Q: What does SevenNet-l3i5 (machine-learned potential) give for SrPt2Hg3 (#191) (on the lattice of SrPt2Zn3)?
A: The wavenumber of the lowest-lying optical phonon at the Brillouin zone centre (negative if imaginary) is -28.95 cm⁻¹.

Q: What does r²SCAN give for Cs2SeBr6 (#225)?
A: The crystal density is 4.257 g cm⁻³, the mean nearest-neighbour (NN) spacing is 2.874 Å, the unit-cell parameter a is 10.88 Å and the average nearest-neighbor distance at the 6-coordinate Se site is 2.596 Å.

Q: What does r²SCAN give for LiSnF3 (#160)?
A: The crystal density is 4.633 g cm⁻³ and the mean nearest-neighbour (NN) spacing is 1.970 Å.

Q: What does LDA give for RuPSe (P21/c) (remark: doubtful: it includes the strain energy of another functional's geometry)?
A: The E_form is -0.5 eV atom⁻¹.

Task: estimate the r²SCAN result for SrMgAuSiGe (#20).
Answer: crystal density 6.452 g cm⁻³, mean nearest-neighbour (NN) spacing 2.682 Å, unit-cell parameter a 6.181 Å, cell length b 11.05 Å, lattice parameter c 6.171 Å and average nearest-neighbor distance around Si (CN = 5) 2.588 Å

Q: What does rVV10 give for Tl4Cu3AgS4 (#121)?
A: The hole effective mass (harmonic mean over directions) is 0.641 m₀ and the ω_max(Γ) of the simulation cell is 244.2 cm⁻¹.

Task: estimate the TASK result for Ba2AuP (#160).
Answer: conduction-band effective mass 0.55 m₀

Task: estimate the r2SCAN0 result for SrMn2Cl6 (#162).
Answer: calculated energy gap 6.6 eV

Q: What does rev-vdW-DF2 give for RhCdAuZn3 (#139) (remark: doubtful: it includes the strain energy of another functional's geometry)?
A: The enthalpy of mixing ΔH_mix from the P4/mmm end members RhAu2Zn3 and RhCd2Zn3 is -17.08 meV per atom.

Task: estimate the rVV10 result for Nb2S (#129) (+1% uniaxial strain along [110]).
Answer: atomic volume 18 A^3/atom

Q: What does r2SCAN+SOC give for LuAl2Si2 (#164) (+1.6% biaxial strain in the (0001) plane, other dimensions held)?
A: The calculated energy gap is 0.0 eV.

Q: What does PET-OMat-S (machine-learned potential) give for In2PAs (#160) (+3% biaxial strain in the (0001) plane, other dimensions held) (remark: without LO-TO splitting)?
A: The maximum zone-center phonon frequency (no LO-TO splitting) is 286 cm⁻¹.

Q: What does GAM give for ZrRu2Ge (#123)?
A: The E_form is -0.7 eV atom⁻¹.

Task: estimate the AM05 result for InPb (#123).
Answer: atomic volume 28 A^3/atom

Q: What does r²SCAN give for PbGeSi2O8 (#71)?
A: The compression modulus is 243 GPa.

Q: What does HSE give for HfRuFeAl (#216)?
A: The wavenumber of the lowest-lying optical phonon at the Brillouin zone centre (negative if imaginary) is -236.8 cm⁻¹.

Task: estimate the r²SCAN result for R-phase BiFeO3 (-0.5% uniaxial strain along [0001]) (remark: without LO-TO splitting).
Answer: maximum zone-center phonon frequency (no LO-TO splitting) 631 cm⁻¹
In experiments on unstrained BiFeO3 (rhombohedral R3c), the highest zone-centre phonon is 525 cm⁻¹ (bulk sample, E mode, Raman spectroscopy).

Q: What does rVV10 give for P2S3 (#62)?
A: The wavenumber of the lowest-lying optical phonon at the Brillouin zone centre (negative if imaginary) is -109.0 cm⁻¹.

Q: What does HSE give for Ba2CaZn3O3S3 (R3)?
A: The calculated energy gap is 3.6 eV.

Task: estimate the HSE result for Ca6InGaO2 (#225).
Answer: electronic DOS in a window of about ±0.4 eV centered on the Fermi energy 0.456 states/eV per atom and ω_max(Γ) of the simulation cell 332.6 cm⁻¹

Task: estimate the HSE result for Zn3CdHg2Se4Te2 (#8).
Answer: atomic volume 28 A^3/atom

Task: estimate the SCAN result for MgGaAl (I4mm).
Answer: atomic volume 18 A^3/atom

Q: What does HSE give for Pb2Si (#119)?
A: The E_form is 0.4 eV atom⁻¹.

Q: What does MS-B86bl give for B2AsP (#8)?
A: The enthalpy of mixing ΔH_mix from the P63mc end members BP and BAs is 16.12 meV per atom.